Computed values

VPdAu in Pmmm, -1% uniaxial strain along [001]
functional: PET-OMat-S (machine-learned potential)
strain energy per atom: 0.871 meV per atom
applied uniaxial stress (σ > 0 for tension): -1.854 GPa

Sc2SeTe2 in No. 166, +0.8% biaxial strain in the (0001) plane
functional: r2SCAN+rVV10
volume: 27.8 Å³/atom

scandium tantalum niobium oxide Sc2TaNbO8 in No. 30, +2.4% biaxial strain in the (001) plane
functional: DFT-r2SCAN
directionally averaged hole effective mass (harmonic mean): 2.243 m_e
strain energy per atom: 14.22 meV per atom
mean in-plane normal stress in the tension-positive convention: 8.298 GPa

Co5CuGa4 in P4/mmm
functional: DFT-PBEsol
formation energy: -0.20 eV per atom

yttrium lutetium gallium oxide Y6LuGaO in No. 216
functional: rMS-RPBEl
volume: 26.7 Å³/atom

Ag2InSn in P21/m
functional: MACE-MPA-0 (machine-learned potential)
remark: doubtful: it relaxed to a cell whose proportions differ from the given one's by over 8%
K_0: 50 GPa

Ge2SeSn2Te3 in No. 8
functional: DFT-PBEsol
unit cell dimension a: 14.24 Å
b lattice parameter: 4.249 Å
c-axis lattice parameter: 7.407 Å
theoretical density: 6.340 g/cm^3
mean distance to the closest neighbouring atom: 2.826 Å
conventional-cell β: 99.14 deg

double perovskite Cl6Cs2NaYb, +2.4% biaxial strain in the (001) plane, other dimensions held
functional: SOGGA11-X
remark: 4f levels left out
calculated min. direct gap: 8.142 eV

iron cobalt ruthenium germanide FeCoRuGe in No. 160
functional: DFT-PBEsol
density of electronic states g(E) within roughly 0.4 eV on either side of the Fermi level: 0.857 states/eV per atom
spin polarization P close to the Fermi level: -49.45 %
largest on-site spin moment: 2.848 μ_B

Ba2OS3Sn in No. 71
functional: rMGGAC
remark: doubtful
directionally averaged hole effective mass (harmonic mean): 0.808 m_e

SnPb2Si13 in P-42m, on the lattice of SnGe2Si13
functional: DFT-PBEsol
calculated electronic band gap: 0.00 eV

TaRh intermetallic in No. 62
functional: DFT-r2SCAN
formation energy: -0.45 eV per atom

Al3As2GaP2 in No. 35
functional: DFT-PBEsol
volume: 21.6 Å³/atom

Ir3TiAl4 intermetallic in No. 10, on the lattice of Ir3CuAl4
functional: DFT-r2SCAN
optical reflectance for 589 nm light: 50.91 %
refractive index n (λ = 589 nm): 3.349
k at 589 nm: 2.894
refractive index n (λ = 193 nm): 1.986
k at 193 nm: 2.088

MnNiZn2 in I4/mmm, at 3 GPa
functional: PBEsol+DMFT
largest screened d-shell local moment in the paramagnetic phase: 3.174 μ_B
maximum equal-time d-shell moment: 3.354 μ_B

alpha-Al, +2.25% shear strain between [001] and [110]
functional: DFT-PBEsol
density of electronic states g(E) within roughly 0.2 eV on either side of the Fermi level: 0.385 states/eV per atom
mean Fermi velocity ⟨v_F⟩: 14.80 10⁵ m/s
strain energy per atom: 1.208 meV per atom
stress in shear: 1.134 GPa